Calculated properties

Within r2SCAN, Ta2Pt9Cu [P4/mmm] is found to have an elastic constant (C11) of 361 GPa, an elastic constant (C12) of 211 GPa, an elastic constant (C13) of 215 GPa, an elastic constant (C33) of 346 GPa, an elastic constant (C44) of 130 GPa and an elastic constant (C66) of 118 GPa.
Ti4Mn3Ru [Pmmm, orthorhombic] was studied in r2SCAN, where its elastic constant (C44) equals 86.3 GPa, its elastic constant (C55) equals 67.7 GPa and its elastic constant (C66) equals 62.9 GPa.
Ti3NiN [Cmcm] was studied in r2SCAN, where its elastic constant (C44) equals 91.7 GPa, its elastic constant (C55) equals 116 GPa and its elastic constant (C66) equals 93.9 GPa.
Within r2SCAN, CaIrIn4 [Pmma, orthorhombic] is found to have an elastic constant (C11) of 123 GPa, an elastic constant (C12) of 49.8 GPa, an elastic constant (C13) of 46.2 GPa, an elastic constant (C22) of 113 GPa, an elastic constant (C23) of 55.7 GPa and an elastic constant (C33) of 114 GPa.
Bi6TaO12 [R-3, rhombohedral] was studied in r2SCAN, where its elastic constant (C15) equals -5.3 GPa.
Within r2SCAN, Zr3Ni2PtAl3 [P-62m] is found to have an elastic constant (C11) of 222 GPa, an elastic constant (C12) of 85.3 GPa, an elastic constant (C13) of 142 GPa, an elastic constant (C33) of 183 GPa and an elastic constant (C44) of 83.6 GPa.
B-type dysprosium disilicate was studied in r2SCAN, where its elastic constant (C44) equals 30.1 GPa, its elastic constant (C55) equals 59.8 GPa, its elastic constant (C66) equals 58.3 GPa, its elastic constant (C14) equals -0.1 GPa, its elastic constant (C15) equals -21.1 GPa and its elastic constant (C16) equals -8.0 GPa.
Within r2SCAN, NbPd5Zn4 [P4/mmm] is found to have an elastic constant (C11) of 268 GPa, an elastic constant (C12) of 98.9 GPa, an elastic constant (C13) of 148 GPa, an elastic constant (C33) of 204 GPa, an elastic constant (C44) of 93.6 GPa and an elastic constant (C66) of 53.6 GPa.
CaPt2AuO6 [Cmmm, orthorhombic] was studied in r2SCAN, where its elastic constant (C11) equals 311 GPa, its elastic constant (C12) equals 146 GPa, its elastic constant (C13) equals 136 GPa, its elastic constant (C22) equals 276 GPa, its elastic constant (C23) equals 167 GPa and its elastic constant (C33) equals 247 GPa.
Within r2SCAN, Rh3Se4 [P-1] is found to have an elastic constant (C45) of 13.5 GPa, an elastic constant (C46) of -3.8 GPa and an elastic constant (C56) of -0.7 GPa.
La2Ag3Zn4Ga [P-4m2, tetragonal] was studied in r2SCAN, where its elastic constant (C11) equals 97.9 GPa, its elastic constant (C12) equals 58.0 GPa, its elastic constant (C13) equals 73.0 GPa, its elastic constant (C33) equals 84.6 GPa, its elastic constant (C44) equals 18.8 GPa and its elastic constant (C66) equals 4.9 GPa.
Within r2SCAN, CaYCo4Ge4 [P4/mmm, tetragonal] is found to have an elastic constant (C11) of 192 GPa, an elastic constant (C12) of 38.7 GPa, an elastic constant (C13) of 60.2 GPa, an elastic constant (C33) of 181 GPa, an elastic constant (C44) of 78.9 GPa and an elastic constant (C66) of 83.1 GPa.
Within r2SCAN, LaYRu2Si4 [Pm, monoclinic] is found to have an elastic constant (C46) of -4.9 GPa.
Within r2SCAN, Ca2BiPdO6 [P21/c, monoclinic] is found to have an elastic constant (C44) of 65.6 GPa, an elastic constant (C55) of 43.8 GPa, an elastic constant (C66) of 74.8 GPa, an elastic constant (C15) of -1.4 GPa, an elastic constant (C25) of 6.5 GPa and an elastic constant (C35) of -0.4 GPa.
Within r2SCAN, Ca2Pd3CuSi4 [P-4m2, tetragonal] is found to have an elastic constant (C11) of 168 GPa, an elastic constant (C12) of 52.9 GPa, an elastic constant (C13) of 101 GPa, an elastic constant (C33) of 158 GPa, an elastic constant (C44) of 44.3 GPa and an elastic constant (C66) of 28.7 GPa.
Within r2SCAN, CaPtZn [Pnma] is found to have an elastic constant (C44) of 46.9 GPa, an elastic constant (C55) of 30.7 GPa and an elastic constant (C66) of 29.3 GPa.